{"formula": "amorphous InGaZnO4", "case": "Ga atom (bonded to 4 O at 1.81 to 1.90 Å), defect-free, quenched sample 3", "xc": "DFT-r2SCAN", "remark": "such values missed their lab check; a learned potential made the glass", "⁷¹Ga NMR quadrupolar coupling parameter C_Q [MHz]": 10.5, "quadrupolar asymmetry parameter η_Q": 0.59}